Computed values

the reaction SiBr3* → SiBr2* + Br* on Mo(111); optB88-vdW//rev-vdW-DF2 (remark: the same calculation in rev-vdW-DF2 missed its lab check); E$_{TS}$ − E$_{IS}$, with the adsorbed reactant as initial state 0.11 eV
the reaction Rh(EtCp)(chd)* → Rh(cyclo[C(CHCH3)CHCHCHCH])(chd)* + H* on Rh(111) precovered with 10.2 H per nm², 1.57 nm² cell, chd: 1,3-cyclohexadiene; RPBE//rev-vdW-DF2 (remark: the reactant is unbound in this method, so this means little); E$_{TS}$ − E$_{IS}$, with the adsorbed reactant as initial state 0.89 eV
Si(CH3)(OH)* → SiCH3* + OH* on Ru(0001); optB88-vdW//rev-vdW-DF2 (remark: the same calculation in rev-vdW-DF2 missed its lab check); E$_{TS}$ − E$_{IS}$, with the adsorbed reactant as initial state 0.72 eV
CCHCHCHCHC(a) → 2 CHCHC(a) over Ir(111); rev-vdW-DF2 (remark: this method missed its lab check); E$_{TS}$ − E$_{IS}$, with the adsorbed reactant as initial state 1.60 eV